When YMgSi3 (space group Cmcm, no. 63) is calculated with r2SCAN, the small-sphere absorption in water over the 400–700 nm range is 16 μm²/μm³ and the small-sphere absorption in water over the 700–1350 nm range is 4.8 μm²/μm³.
When RbNaCoBr4 (space group P21/m) is calculated with r²SCAN+U+rVV10, the atomic volume is 31.1 Å^3/atom.
When KRh2P2 (space group I4/mmm, no. 139) is calculated with r2SCAN, the Re εr at 633 nm wavelength is 7.7 and the ε″(633 nm) is 7.6.
When LiPuVF6 (space group P-31c, no. 163) is calculated with r²SCAN+U shifted to the HSE06 gap, the ordinary refractive index at 589 nm is 1.68 and the index of refraction for c-polarized light (589 nm) is 1.75.